{"formula": "orthorhombic Zr2Sn", "sg": "Pnma", "xc": "r²SCAN", "B_0 [GPa]": 111}